DFT results

| Compound | Case | Theory | Ionization potential [eV] |
|---|---|---|---|
| pyrite-type MgTe₂ (210) | terminated by half a layer of Te, with half a layer of Mg, half a layer of Te and Te beneath, from the bulk band edges | hybrid DFT (HSE06) | 5.56 |